- Ta3W2Mo (space group Cmmm), -0.5% biaxial strain in the (100) plane: r²SCAN calculated bandgap energy 0.00 eV
- Cd$_{2}$Sn$_{2}$STe$_{3}$ (space group P4mm, No. 99), at the lattice parameters of Pb$_{2}$Sn$_{2}$STe$_{3}$: LAK calculated bandgap energy 0.00 eV
- ScHf$_{2}$VC$_{4}$ (space group P2/m, No. 10): BEEF-vdW calculated bandgap energy 0.00 eV
- Mg$_{3}$Zn$_{3}$SeTe$_{5}$ (space group P3m1, No. 156): rVV10 calculated bandgap energy 0.84 eV
- Fe$_{6}$PtPd (space group C2/m, No. 12), ordered, space group P4/mmm: GGA-PBEsol calculated bandgap energy 0.00 eV
- Sr$_{2}$Zr$_{3}$O$_{8}$ (space group C2/m, No. 12), external pressure of 8 GPa: HSE calculated bandgap energy 5.59 eV
- Ti$_{3}$Nb$_{2}$V$_{2}$N$_{7}$ (space group R3m, No. 160): r²SCAN calculated bandgap energy 0.00 eV
- Mn$_{2}$Co$_{4}$SiGe (space group P4/mmm, No. 123): MS0 calculated bandgap energy 0.00 eV